Calculated properties

DFT-HSE06 predicts that AlVO3 (R-3) has a phonon mean free path at which the normalized cumulative κL reaches 0.5 (BTE with HSE06, T = 300 K) of 50.0 nm and a fraction of the scattering of heat-carrying phonons arising from four-phonon (4ph) processes in an HSE06 Boltzmann transport calculation at 300 K of 2.7 %.